{"formula": "tetragonal V-W-Al compound V₂WAl", "sg": "P4/mmm, tetragonal", "xc": "r2SCAN meta-GGA", "reflectivity at 450 nm [%]": 57, "reflectivity at 550 nm [%]": 55, "reflectivity at 633 nm [%]": 55, "reflectivity at 650 nm [%]": 55}